Computed values

Task: estimate the HSE06 on r2SCAN geometries result for an O atom (bonded to 1 In and 2 Ga; 3.42 Å from the defect) at interstitial H (charge -1; as a hydroxyl; nearest metals Ga at 2.6 Å, Ga at 2.6 Å, In at 2.8 Å, Ga at 3.1 Å and Ga at 3.1 Å) in non-crystalline In-Ga oxide of metal composition In:Ga = 1:5 (remark: such values missed their lab check; a learned potential made the glass; metals trap two of the electrons, and in HSE06 such forms are almost never as stable as charge +1).
Answer: ¹⁷O C_Q 6.51 MHz

Q: What does DFT (r2SCAN) give for an O atom (bonded to 3 In at 2.04 to 2.10 Å) (the 3rd highest in coupling of 3 such) in In2O3 in the amorphous phase (defect-free, melt-quenched sample 1) (remark: such values missed their lab check; a learned potential made the glass)?
A: The ¹⁷O C_Q is 3.55 MHz and the EFG tensor asymmetry is 0.15.

Task: estimate the LAK on r2SCAN geometries result for an O atom (bonded to 1 In, 1 Ga and 1 Zn; 3.08 Å from the defect) at an O vacancy holding two H (charge 0; as two H on metals; the missing O was bonded to 2 In and 1 Zn; nearest metals In at 2.0 Å, In at 2.1 Å, Zn at 2.2 Å, Ga at 2.9 Å and Zn at 3.3 Å) in amorphous InGaZnO4 (cooled at 3 K/ps) (remark: such values missed their lab check; a learned potential made the glass).
Answer: ¹⁷O C_Q -3.00 MHz

Q: What does DFT (r2SCAN) give for an O atom (bonded to 1 In and 2 Ga; 3.28 Å from the defect) at an O vacancy (charge +2; the missing O was bonded to 2 In and 1 Ga; nearest metals In at 2.1 Å, In at 2.7 Å, Ga at 3.0 Å, Ga at 3.1 Å and Ga at 3.2 Å) in non-crystalline In-Ga oxide of metal composition In:Ga = 1:1 (remark: such values missed their lab check; a learned potential made the glass; includes a lasting rearrangement of the glass)?
A: The ¹⁷O C_Q is 6.25 MHz and the EFG tensor asymmetry is 0.30.

Task: estimate the LAK on r2SCAN geometries result for an O atom (bonded to 4 Zn; 3.42 Å from the defect) at an O vacancy holding two H (charge +2; as one H on metal and a hydroxyl; the missing O was bonded to 1 In and 3 Zn; nearest metals Zn at 1.9 Å, Zn at 2.2 Å, In at 2.3 Å, Zn at 2.8 Å and Zn at 3.1 Å) in non-crystalline In-Zn oxide of metal composition In:Zn = 1:5 (remark: such values missed their lab check; a learned potential made the glass).
Answer: ¹⁷O C_Q -2.13 MHz

Task: estimate the LAK on r2SCAN geometries result for an O atom (bonded to 2 In, 1 Ga and 1 Zn; 3.89 Å from the defect) at interstitial H (charge +1; as a hydroxyl; nearest metals Ga at 2.4 Å, In at 2.6 Å, In at 2.7 Å, In at 2.8 Å and In at 3.1 Å) in non-crystalline In–Ga–Zn oxide with [In]:[Ga]:[Zn] = 2:1:3 (remark: such values missed their lab check; a learned potential made the glass).
Answer: ¹⁷O C_Q -2.66 MHz

Task: estimate the LAK on r2SCAN geometries result for an O atom (bonded to 1 In and 2 Ga; 3.99 Å from the defect) at interstitial H (charge -1; as H on metal; nearest metals Ga at 1.5 Å, Ga at 2.1 Å, In at 2.8 Å, Ga at 2.8 Å and In at 2.9 Å) in non-crystalline In-Ga oxide of metal composition In:Ga = 1:2 (remark: such values missed their lab check; a learned potential made the glass; usually not the lowest form at this charge).
Answer: ¹⁷O C_Q -3.29 MHz

Q: What does DFT (r2SCAN) give for an O atom (bonded to 2 In and 1 Ga; 3.20 Å from the defect) at interstitial H (charge -1; as H on metal; nearest metals Ga at 1.8 Å, In at 2.0 Å, Ga at 2.8 Å, Ga at 3.0 Å and Ga at 3.2 Å) in non-crystalline In–Ga–Zn oxide with [In]:[Ga]:[Zn] = 2:3:1 (remark: such values missed their lab check; a learned potential made the glass; usually not the lowest form at this charge)?
A: The ¹⁷O C_Q is 5.16 MHz and the EFG tensor asymmetry is 0.70.

Task: estimate the HSE06 on r2SCAN geometries result for an O atom (bonded to 2 In and 2 Zn; 3.14 Å from the defect) at an O vacancy holding two H (charge 0; as two H on metals; the missing O was bonded to 2 In, 1 Ga and 1 Zn; nearest metals Ga at 2.2 Å, Zn at 2.2 Å, In at 2.2 Å, In at 2.3 Å and In at 3.6 Å) in amorphous In-Ga-Zn oxide (In:Ga:Zn = 10:1:1) (remark: such values missed their lab check; a learned potential made the glass).
Answer: ¹⁷O C_Q 3.04 MHz

Q: What does DFT (r2SCAN) give for an O atom (bonded to 2 In and 1 Ga; 3.13 Å from the defect) at an O vacancy holding one H (charge +1; as H on metal; the missing O was bonded to 1 In and 3 Zn; nearest metals Zn at 2.0 Å, In at 2.1 Å, Zn at 2.4 Å, Zn at 2.5 Å and Zn at 3.4 Å) in non-crystalline In–Ga–Zn oxide with [In]:[Ga]:[Zn] = 3:1:2 (remark: such values missed their lab check; a learned potential made the glass)?
A: The ¹⁷O C_Q is 5.37 MHz and the EFG tensor asymmetry is 0.60.

Task: estimate the DFT (r2SCAN) result for an O atom (bonded to 3 In and 1 Ga; 2.78 Å from the defect) at an O vacancy holding two H (charge +2; as one H on metal and a hydroxyl; the missing O was bonded to 3 In and 1 Zn; nearest metals In at 2.0 Å, Zn at 2.1 Å, In at 2.3 Å, In at 2.7 Å and Ga at 3.1 Å) in non-crystalline In–Ga–Zn oxide with [In]:[Ga]:[Zn] = 4:2:3 (remark: such values missed their lab check; a learned potential made the glass).
Answer: ¹⁷O C_Q 2.20 MHz and EFG tensor asymmetry 0.73

Q: What does HSE06 on r2SCAN geometries give for an O atom (bonded to 4 In; 1.68 Å from the defect) at interstitial H (charge -1; as a hydroxyl; nearest metals In at 2.7 Å, In at 2.7 Å, In at 2.7 Å, In at 2.8 Å and In at 2.9 Å) in non-crystalline In-Ga oxide of metal composition In:Ga = 3:1 (remark: such values missed their lab check; a learned potential made the glass; it may ionize in a larger cell; metals trap two of the electrons, and in HSE06 such forms are almost never as stable as charge +1)?
A: The ¹⁷O C_Q is 2.87 MHz.